DFT results

We ran rev-vdW-DF2 on the reaction AlBr2Cl* → AlBr2* + Cl* on Al/Sc-terminated Al3Sc(111) (remark: this method missed its lab check) and found that its activation energy from the adsorbed reactant is 0.20 eV and its saddle-point energy with respect to the gaseous reactant is -1.80 eV.

We ran r²SCAN on a Ga atom (neighbours O at 1.82, 1.88 and 1.89 Å; nearest metal Zn at 3.16 Å; 1.81 Å from the defect) with the most spin in its sphere at an O vacancy (charge +1; the missing O was bonded to 2 Ga and 1 Zn; nearest metals Ga at 1.8 Å, Zn at 2.1 Å, Ga at 2.6 Å, Zn at 3.2 Å and Ga at 3.5 Å) in amorphous Ga-Zn oxide (Ga:Zn = 1:1) (remark: a learned potential made the glass; this form is never the stable one in HSE06) and found that its spin-up minus spin-down s-electron count in the atomic PAW sphere is 0.117 electrons, its p-orbital spin population in the atom's PAW sphere is 0.116 electrons and its d contribution to the atomic spin moment inside the PAW sphere is 0.005 electrons.